Simulation summary

With PBEsol (partly with r²SCAN force constants) + T-matrix, we obtain for an As dopant on an O site in ZnO (charge state -1) (remark: not checked against measurements; the defect's scattering is probably a little low; a charged defect's resonance can depend on the cell's size) a lowest resonant phonon-scattering frequency (sharp or broad, from the scattering phase shifts) of 1.9 THz.
With HSE06 (partly with r²SCAN force constants) + T-matrix, we obtain for a Ga dopant on a B site in cubic BAs (electrically neutral) (remark: not checked against measurements) a lowest resonant phonon-scattering frequency (sharp or broad, from the scattering phase shifts) of 3.8 THz.
With r²SCAN + T-matrix, we obtain for a La dopant on an In site in bixbyite In2O3 (In position of site symmetry C2, defect charge +2) (remark: not checked against measurements; the defect's scattering is probably a little low; a charged defect's resonance can depend on the cell's size; rough, as an atom is too loosely held to be harmonic) a lowest resonant phonon-scattering frequency (sharp or broad, from the scattering phase shifts) of 1.3 THz.
With r²SCAN + T-matrix, we obtain for a Cd dopant on a Ga site in monoclinic Ga2O3 (charge state -1, on the octahedral gallium site) (remark: not checked against measurements; the defect's scattering is probably a little low; a charged defect's resonance can depend on the cell's size) a lowest resonant phonon-scattering frequency (sharp or broad, from the scattering phase shifts) of 2.5 THz.
Calculations on interstitial Si in alpha-Al2O3 (R-3c) (charge +4) with HSE06 (partly with r²SCAN force constants) + T-matrix (remark: not checked against measurements; the defect's scattering is probably a little low; a charged defect's resonance can depend on the cell's size) yield a lowest resonant phonon-scattering frequency (sharp or broad, from the scattering phase shifts) of 6.1 THz.
With HSE06 (partly with r²SCAN force constants) + T-matrix, we obtain for Hf on Si's site in 4H-SiC (P63mc) (4H polytype, quasi-cubic (k) Si site, neutral) (remark: not checked against measurements; from a small supercell, whose images affect the defect strongly) a lowest resonant phonon-scattering frequency (sharp or broad, from the scattering phase shifts) of 3.2 THz.
Calculations on B on In's site in wurtzite InN (P63mc) (charge +1, 1 unpaired electron, B relaxed off the site) with PBEsol (partly with r²SCAN force constants) + T-matrix (remark: not checked against measurements; the defect's scattering is probably a little low; a charged defect's resonance can depend on the cell's size; leaves out scattering by the defect's spin or reorientation; from a small supercell, whose images affect the defect strongly; the host's gap nearly or wholly closes in this functional; sensitive to a small gap between the defect's levels) yield a lowest resonant phonon-scattering frequency (sharp or broad, from the scattering phase shifts) of 4.5 THz.
With PBEsol (partly with r²SCAN force constants) + T-matrix, we obtain for an Er dopant on a Ga site in GaAs (electrically neutral) (remark: not checked against measurements; from a small supercell, whose images affect the defect strongly) a lowest resonant phonon-scattering frequency (sharp or broad, from the scattering phase shifts) of 1.2 THz.